Simulation summary

At the HSE06-D3(BJ)//r2SCAN+rVV10 with a ωB97M-V cluster correction level, the etch step (*Si)(*SiH)2Si(NH2) + HF(g) → (*Si)(*SiH)SiF(NH2) + *SiH2 (HF breaking the Si-Si chain bond) on Si(110) with a monolayer of H (one on each outermost Si atom) (periodic slab with a lateral area of 1.25 nm²) (remark: r2SCAN+rVV10 missed its lab check on barriers) shows an activation barrier (from the adsorbed state) of 2.17 eV, a transition-state energy (relative to the separated reactants) of 1.70 eV and a reverse barrier of 1.89 eV. At the r2SCAN+rVV10 level, the band of the rock of CH3 bonded to N (mixed with the Hf-N stretch of N bonded to two C and Hf; skeletal bend at N bonded to two C and two Ru; the 4th highest in wavenumber of 4 such; 2 modes per cell) at the reacting site after the step Hf(NMe2)4 → Hf(NMe2)3* + NMe2* on uncovered (0001) face of ruthenium (lateral cell size 1.0 nm²) (remark: not checked against measurements; the product may have lower forms) shows an infrared intensity (per cell, field normal to the surface) of 6.4 km/mol. At the rev-vdW-DF2 level, MoOCl4 adsorbed on Si-terminated Mo3Si(110) precovered with 14.8 H per nm² (1.35 nm² cell) (remark: the layer rearranges into a higher form than its reference, and a lower one may exist; it may split as it lands) shows a net Bader charge on the adsorbate of -2.25 e, a work function change on adsorption of 0.32 eV and a highest harmonic wavenumber of the adsorbate of 627 cm-1. At the DD-PBE0 on HSE06 geometries level, a Tc atom occupying a Mg lattice site in rock-salt magnesium oxide (charge +1, spin 1, about D4h symmetry, nucleus: Tc with 6 O at 2.05 to 2.12 Å, part of the defect and with the most spin) (remark: not checked against measurements) shows a quadrupole coupling eQVzz/h of ⁹⁹Tc of -42.6 MHz. According to r2SCAN+rVV10, the reaction 1/2 F2(g) → F(surface) on gold (100) surface, bare before adsorption, with 0.7 × 10¹⁴ F atoms/cm² adsorbed (lateral cell area of 1.34 nm²) (remark: this method missed its lab check) has a mean reaction energy (from zero up to this coverage) of -2.26 eV. According to optB88-vdW on rev-vdW-DF2 geometries, an ordered monolayer of the sulfonic acid C4H10O3S (R-SO3H → RSO3* + ½ H2, R = butyl) on clean Ag(111) single-crystal surface (remark: this kind of calculation missed its lab check) has a packing density with the lowest energy per molecule (out of 3.47, 3.97 and 4.63) of 3.97 molecules/nm². At the r2SCAN level, Nb (Im-3m) (in shear on (110) along [1-10], other stresses relaxed) (remark: past the first instability in r2SCAN) shows a strain energy (at 22.8% shear strain) of 141.2 meV/atom and a strain energy (at 24.5% shear strain) of 158.2 meV/atom. According to rev-vdW-DF2, a single nickel adatom on a free-standing 2H-WSe2 monolayer compressed biaxially by 2% (remark: not checked against measurements) has a formation energy when neutral (from fcc Ni) of 2.19 eV.